Simulation summary

[HSE06] ZnCd3SeTe3 in No. 160: computed band-gap energy = 1.23 eV